Calculations on Cr1 Fe3 Li4 O8 (space group P-4m2) with a search for hops corrected in HSE06 (with a learned potential, which alone relaxed some or all structures) yield an activation energy for lithium migration by the vacancy mechanism along the most favourable path, calculated with HSE06 of 0.84 eV. Calculations on lithium iron dioxide (space group Pnma) (ion: Li, by: vacancy, directions: 1) with HSE06 (on a learned potential's structures, which DFT didn't relax again where its forces were small, with any size correction from that potential's own relaxations, and in HSE06's lattice) yield an activation energy for lithium migration by the vacancy mechanism along the most favourable path, calculated with HSE06 of 0.56 eV. With a search for hops corrected in HSE06 (with a learned potential, which alone relaxed some or all structures), we obtain for Fe1 Li1 O4 V1 (space group Pnma) (ion: Li, by: vacancy, directions: 1) an activation energy for lithium migration by the vacancy mechanism along the most favourable path, calculated with HSE06 of 0.12 eV.